α-Al2O3 (R-3c), Ge on Al's site next to Hf on Al's site, charge +1, spin 1/2, about C3 symmetry, nucleus: Hf with 6 O at 2.03 to 2.06 Å, part of the defect, 2.78 Å from the atom with the most spin by r2SCAN on HSE06 geometries (remark: this charge is never the stable one) → spin-up minus spin-down electron count in the atom's Voronoi cell 0.021 electrons
molybdenum (Mo) (Im-3m, No. 229), ordered alloy with Re substituting for 1 of 16 Mo atoms, neutral Mo15Re supercell, space group Pm-3m, uniaxial tension along [100], transverse stresses relaxed by DFT-PBEsol → true stress at 12.5% elongation 28.7 GPa, true stress at 13.8% elongation 27.6 GPa, true stress at 15% elongation 25.2 GPa
gas-phase reaction Ti(OMe)3(SMe) → Ti(OMe)3 + SMe by a collision-limit estimate on CCSD(T)//PBE0-D3(BJ) (remark: not checked against measurements) → log10 of the upper-bound first-order rate constant (s⁻¹) in the high-pressure limit at 200 °C -12.3, log10 of the upper-bound first-order rate constant (s⁻¹) in the high-pressure limit at 300 °C -6.8, log10 of the upper-bound first-order rate constant (s⁻¹) in the high-pressure limit at 400 °C -2.9
ZrN (Fm-3m), P migration by the interstitial mechanism, at rest P takes a site of N and pushes that atom out by PBEsol on rescaled r2SCAN geometries (remark: not checked against measurements; the small cell strains the saddle, raising its energy) → 3D migration energy barrier Em without zero-point correction 2.79 eV, Em for 3D diffusion (incl. r2SCAN ZPE) 2.77 eV
hafnium(IV) oxide (HfO2), Hf primary knock-on atom (PKA), m-phase (baddeleyite), a < b < c, β = 99°, 7 oxygen neighbours, supercell of 192 atoms at 0 K, launched ~3° off one bond's line, facing away from that neighbour, 16° from pointing at a bonded neighbour, angle to c 68°, closest approach of the path line 0.6 Å to the O atom 2.1 Å ahead, single 61.6 eV recoil event by r2SCAN molecular dynamics → ΔE_pot at 8.2 fs (relative to the pristine crystal) 5.74 eV, ΔE_pot at 12.42 fs (relative to the pristine crystal) 11.22 eV, ΔE_pot at 18.38 fs (relative to the pristine crystal) 16.66 eV, ΔE_pot at 27.21 fs (relative to the pristine crystal) 25.18 eV, ΔE_pot at 42.11 fs (relative to the pristine crystal) 30.31 eV, ΔE_pot at 61.87 fs (relative to the pristine crystal) 31.89 eV
aluminium nitride (AlN) (F-43m, No. 216), under (111)[1-10] shear, all other stress components relaxed by DFT (r2SCAN) → lowest phonon frequency at 28% shear strain (small-supercell wavevectors, translational modes excluded, negative if imaginary) 5.89 THz
non-crystalline In–Ga–Zn oxide with [In]:[Ga]:[Zn] = 3:1:2, O atom (neighbours Ga at 1.90 Å (which has 4 O), Zn at 1.98 Å (4 O), In at 2.13 Å (5 O); 1.72 Å from the defect) at an O vacancy (charge +2; the missing O was bonded to 3 In and 1 Ga; nearest metals Ga at 2.2 Å, In at 2.3 Å, In at 2.4 Å, In at 2.5 Å and Zn at 3.2 Å) by r2SCAN with half a core hole (remark: such values missed their lab check; a learned potential made the glass) → shift in the O K-edge absorption threshold with respect to the same atom without the defect -0.19 eV, O K-edge XANES centroid shift (same atom, with defect minus without) -0.85 eV
entrance-channel complex of the protolysis HfI4(g) + HN(CH3)2(g) → Hf(N(CH3)2)I3(g) + HI(g), in the singlet electronic state by PW6B95-D3(BJ)//ωB97X-D3(BJ) (remark: not checked against measurements) → enthalpy change from the free reactants at 298 K -96.8 kJ/mol
zinc-blende GaAs (F-43m), interstitial Fe, charge +1, spin 3/2, about C3v symmetry, nucleus: As with 4 Ga at 2.47 to 2.53 Å and 1 Fe at 2.78 Å, 2.78 Å from the atom with the most spin, mean of 3 alike by hybrid DFT (HSE06) → ⁷⁵As nuclear quadrupole coupling constant 20.2 MHz, quadrupole asymmetry parameter 0.83, spin-up minus spin-down electron count in the atom's Voronoi cell 0.014 electrons, s-orbital spin population in the atom's PAW sphere 0.004 electrons, Np↑ − Np↓ in the atom's PAW sphere 0.007 electrons
monoclinic zirconium(IV) oxide, La at the Zr position paired with Ti at the Zr position, charge 0, spin 1/2, about C1 symmetry, nucleus: Ti with 6 O at 1.85 to 2.14 Å, part of the defect, 2.89 Å from the atom with the most spin by DD-PBE0 on HSE06 geometries (remark: transition-metal guests' couplings missed their lab check; a lower, rearranged state exists) → ⁴⁷Ti Fermi contact term a_iso 1.61 MHz, axial component of the ⁴⁷Ti hyperfine tensor, (A∥ − a_iso)/2 -0.15 MHz
polar orthorhombic Hf0.5Zr0.5O2 (space group Pca2₁), (011) film under +3% biaxial strain, one quasirandom Hf16Zr16O64 supercell, lowest of the unconstrained polarization-reversal paths found, 32 f.u. reversed by r2SCAN+rVV10 → cell volume per cation at the saddle point 34.51 Å3, calculated VBM–CBM gap (at the transition state) 4.46 eV
α-cristobalite SiO2(101) with 4.9 single silanols per nm², band of the C-C stretch of CH3 bonded to C (mixed with the rock of CH3 bonded to C; skeletal bend at C bonded to three C and O; the higher in wavenumber of 2 such; 2 modes per cell) at the reacting site after the step O-HfCl3* + tBuOH → O-HfCl2(OtBu)* + HCl (earlier: HfCl4 binds at O-H and loses Cl as HCl), 1.6 nm² cell by rev-vdW-DF2 (remark: not checked against measurements; the product may have lower forms) → IIR per cell (E ⊥ surface) 7.8 km/mol
ferroelectric lithium metatantalate, Bi at the Ta position by r2SCAN with HSE06 band edges (remark: a further charge may be stable) → highest stable defect charge state 0.00 e, lowest stable defect charge state -2 e
isolated Ag adatom at the B-type step (triangular microfacet) on Zn(0001) by transition-state theory on RPBE with r2SCAN+rVV10's prefactor (remark: the same calculation in r2SCAN+rVV10 missed its lab check on barriers; only a scale, as the barrier is under 3 kT) → hop frequency per pathway for crossing the descending step at 25 °C 5e+11 s⁻¹, hop frequency per pathway for crossing the descending step at 100 °C 6.3e+11 s⁻¹, hop frequency per pathway for crossing the descending step at 250 °C 8.2e+11 s⁻¹, hop frequency per pathway for crossing the descending step at 400 °C 9.4e+11 s⁻¹
clean rutile SnO2(110) slab, ordered monolayer of the thiol C6HF5S (R-SH → RS* + H*, R = pentafluorophenyl, H* on a surface anion), 2.33 molecules/nm², 1 per cell by BEEF-vdW on rev-vdW-DF2 geometries (remark: not checked against measurements; sensitive to the slab's thickness) → energy change per molecule on reaction of the gas with the uncoated surface (negative if energy is released) -1.90 eV
inward diffusion of P at the stepped Rh(211) surface, 1.4 P atoms/nm², from its most stable site on the surface to that 2.15 to 4.3 Å deep by RPBE on rescaled rev-vdW-DF2 geometries (remark: not checked against measurements; a lower route may have been missed) → energy barrier for the entire pathway, neglecting zero-point vibrational energy 3.60 eV
diamond cubic Si (Fd-3m), Au on Si's site next to S on Si's site, charge +1, spin 1, about C3v symmetry, nucleus: Si with 4 Si at 2.33 to 2.36 Å, 3.81 Å from the atom with the most spin, mean of 3 alike by DD-PBE0 on HSE06 geometries (remark: the ground state is unsure) → spin-up minus spin-down electron count in the atom's Voronoi cell 0.008 electrons
W(CH2)(CH3)5 adsorbed on the W (110) facet by rev-vdW-DF2 (remark: this method missed its lab check; some starts fell apart, so it may be short-lived) → formation energy relative to W(s), CH4(g) and H2(g) 3.90 eV
clean c-TaN(100) with a distorted structure, Si atom (bonded to 2 H and 2 I, and to N of the surface) of intact adsorbed SiH2I2, adsorbed at an areal density of 0.65/nm² by RPBE ΔSCF on r2SCAN+rVV10 geometries (remark: its lab check passed, but had no case like this; the thin slab distorts; the surface is metastable, as it has a lower form; the slab is probably too thin, so it may be 0.4 eV off; at best metastable, as a reacted form is lower) → binding energy of the Si 2p3/2 photoemission line (zero at the Fermi level, calibrated using one measured line) 101.72 eV
clean Si(001)-2×1 whose outermost atomic layer is As, reaction Bi (adatom) + As (top layer) → Bi (top layer) + As (adatom) (incorporation of an adatom), 2.36 nm² slab cell by rev-vdW-DF2//r2SCAN+rVV10 (remark: not checked against measurements) → incorporation energy ΔE (exothermic negative) 0.55 eV
one argon atom on suspended defect-free monolayer 1H-WSe2 by r2SCAN+rVV10 (remark: r2SCAN+rVV10 missed its lab check on the few such cases measured; bonds of the sheet break open; new bonds form within the sheet; assumes that the spin changes freely) → diffusion barrier through the sheet, starting from the physisorption site 10.18 eV, energy barrier from the in-pore well to the highest point of the permeation path 0.032 eV
ligand redistribution ScHBr2(g) + BH3(g) → ScH2Br(g) + BH2Br(g) by PBE0-D3(BJ)//ωB97X-D3(BJ) (remark: not checked against measurements) → reaction enthalpy ΔHr (298 K) 137.0 kJ/mol
wurtzite indium mononitride (P63mc, No. 186), Zr at the In position, defects of charge +1 at 1×10²⁰ cm⁻³, 300 K, single-mode relaxation time approximation, no scattering by free electrons or holes by PBEsol (partly with r2SCAN force constants) + T-matrix and Boltzmann transport (remark: the same calculation in r2SCAN missed its lab check on dopants that give free carriers; the defect's scattering is probably a little low; the host's gap nearly or wholly closes in this functional) → phonon frequency f_50 at 50% of the accumulated κph 1.9 THz, cutoff phonon mean free path for 50% accumulation of κ_lat 290 nm
shorted MIM structure with VN(001) plates and a (001)-oriented P4mm BaTiO3 insulator, 16 cation planes thick, ending in TiO2 below and BaO above, rock-salt VN strained to fit the film, abrupt single-domain model, polarized toward the top interface, planes counted from the interface that the polarization points away from by r2SCAN+rVV10 (remark: not checked against measurements) → cation ⟨q_Bader⟩ in cation layer 1 2.20 e, cation ⟨q_Bader⟩ in cation layer 2 1.57 e, cation ⟨q_Bader⟩ in cation layer 3 2.28 e, cation ⟨q_Bader⟩ in cation layer 4 1.56 e, cation ⟨q_Bader⟩ in cation layer 5 2.28 e, cation ⟨q_Bader⟩ in cation layer 6 1.56 e